With r²SCAN, we obtain for C (Fd-3m) (in compression along [110], other stresses relaxed) an interatomic distance of the C-C neighbours stretched most by the load at 10% strain in compression of 1.538 Å, an interatomic distance of the C-C neighbours stretched most by the load at 12% strain in compression of 1.536 Å, an interatomic distance of the C-C neighbours stretched most by the load at 14% strain in compression of 1.534 Å, an interatomic distance of the C-C neighbours stretched most by the load at 16% strain in compression of 1.531 Å, an interatomic distance of the C-C neighbours stretched most by the load at 18% strain in compression of 1.528 Å and an interatomic distance of the C-C neighbours stretched most by the load at 20% strain in compression of 1.525 Å.